formula & case & theory & remark & ΔE of dissociation at 0 K [eV] \\
\hline
gas-phase dissociation Ir(acac)2⁻ → Ir(acac)⁻ + acac & acac: acetylacetonato & ωB97M-V//ωB97X-D3(BJ) & not checked against measurements; a ground state's spin is unsure & 5.29 \\
gas-phase dissociation BCl2(OiPr)⁻ → BCl(OiPr) + Cl⁻ & - & ωB97M-V//ωB97X-D3(BJ) & not checked against measurements; the ion is at best metastable; a dipole-bound anion wouldn't show in this basis & 1.26 \\